DFT results

- Re segregant at the Σ3 (112)[11̄0] STGB in bcc W, one solute atom per 0.74 nm²: DFT-r2SCAN (remark: not checked against measurements) free-surface segregation energy from a substitutional site in bulk W (negative if bound) (solute at its most stable site on either fracture surface) -0.41 eV